crystal; space group; functional; result
Rb₃Y₂PuSe₆; C2/m; r²SCAN+rVV10 shifted to the HSE06 gap; "long-wavelength refractive index 2.13; high-frequency relative permittivity 4.54; index of refraction at 589 nm 2.21; birefringence Δn at long wavelengths 0.112; Δn at 589 nm 0.143; absorption threshold for vertical transitions at α = 1 μm⁻¹ 3.03 eV"
GaRhSe₃; Pnma; r²SCAN+rVV10 shifted to the HSE06 gap; "long-wavelength refractive index 3.04; high-frequency relative permittivity 9.24; index of refraction at 589 nm 3.75; birefringence Δn at long wavelengths 0.215; Δn at 589 nm 0.324; absorption threshold for vertical transitions at α = 1 μm⁻¹ 2.18 eV"
La3CuAl2O9; P-3m1; r²SCAN shifted to the HSE06 gap; "long-wavelength refractive index 2.22; high-frequency relative permittivity 4.94; index of refraction at 589 nm 2.36; birefringence Δn at long wavelengths 0.055; Δn at 589 nm 0.104; absorption threshold for vertical transitions at α = 1 μm⁻¹ 2.75 eV"
K₂CuVSe₄; Fddd; r²SCAN+rVV10 shifted to the HSE06 gap; "long-wavelength refractive index 2.49; high-frequency relative permittivity 6.20; index of refraction at 589 nm 3.09; birefringence Δn at long wavelengths 0.271; Δn at 589 nm 0.591; absorption threshold for vertical transitions at α = 1 μm⁻¹ 2.15 eV"
SiS₂; P2₁/c; r²SCAN+rVV10 shifted to the HSE06 gap; "long-wavelength refractive index 2.12; high-frequency relative permittivity 4.51; index of refraction at 589 nm 2.19; birefringence Δn at long wavelengths 0.101; Δn at 589 nm 0.118; Abbe no. 24"
Cs₂V₄O₉; I4̄2d; r²SCAN+U shifted to the HSE06 gap; "long-wavelength refractive index 1.87; high-frequency relative permittivity 3.50; index of refraction at 589 nm 1.91; birefringence Δn at long wavelengths 0.139; Δn at 589 nm 0.142; Abbe no. 29"
Sr3MoO6; C2/m; r²SCAN shifted to the HSE06 gap; "long-wavelength refractive index 2.08; high-frequency relative permittivity 4.33; index of refraction at 589 nm 2.16; birefringence Δn at long wavelengths 0.038; Δn at 589 nm 0.047; Abbe no. 18"
ZnScAlO₄; Imma; r²SCAN shifted to the HSE06 gap; "long-wavelength refractive index 1.87; high-frequency relative permittivity 3.50; index of refraction at 589 nm 1.90; birefringence Δn at long wavelengths 0.050; Δn at 589 nm 0.054; Abbe no. 46"
Sc₂In₄O₉; P3̄c1; r²SCAN shifted to the HSE06 gap; "long-wavelength refractive index 2.00; high-frequency relative permittivity 3.98; index of refraction at 589 nm 2.04; birefringence Δn at long wavelengths 0.053; Δn at 589 nm 0.057; Abbe no. 32"
C₄H₁₀N₄O₂; P1̄; r²SCAN+rVV10 shifted to the HSE06 gap; "long-wavelength refractive index 1.61; high-frequency relative permittivity 2.59; index of refraction at 589 nm 1.62; birefringence Δn at long wavelengths 0.149; Δn at 589 nm 0.155; Abbe no. 55"
C₁₆H₁₆FN₃O₄; P1̄; r²SCAN+rVV10 shifted to the HSE06 gap; "long-wavelength refractive index 1.81; high-frequency relative permittivity 3.27; index of refraction at 589 nm 1.88; birefringence Δn at long wavelengths 0.397; Δn at 589 nm 0.481; Abbe no. 15"
Cs₂TcH₉; P6̄2m; r²SCAN shifted to the HSE06 gap; "long-wavelength refractive index 1.71; high-frequency relative permittivity 2.93; index of refraction at 589 nm 1.74; birefringence Δn at long wavelengths 0.004; Δn at 589 nm 0.003; Abbe no. 35"
C14H2F10N2; P21/c; r²SCAN+rVV10 shifted to the HSE06 gap; "long-wavelength refractive index 1.84; high-frequency relative permittivity 3.40; index of refraction at 589 nm 1.98; birefringence Δn at long wavelengths 0.483; Δn at 589 nm 0.684; Abbe no. 6.6"
B3N3H3Br3; Pnma; r²SCAN+rVV10 shifted to the HSE06 gap; "long-wavelength refractive index 1.72; high-frequency relative permittivity 2.96; index of refraction at 589 nm 1.75; birefringence Δn at long wavelengths 0.137; Δn at 589 nm 0.146; Abbe no. 40"
BaZrSe3; Pnma; r²SCAN+rVV10 shifted to the HSE06 gap; "long-wavelength refractive index 3.08; high-frequency relative permittivity 9.49; index of refraction at 589 nm 3.52; birefringence Δn at long wavelengths 0.040; Δn at 589 nm 0.108; absorption threshold for vertical transitions at α = 1 μm⁻¹ 1.44 eV"
NiSn(PO₄)₂; P2₁/m; r²SCAN+U shifted to the HSE06 gap; "long-wavelength refractive index 1.73; high-frequency relative permittivity 2.98; index of refraction at 589 nm 1.75; birefringence Δn at long wavelengths 0.027; Δn at 589 nm 0.028; Abbe no. 54"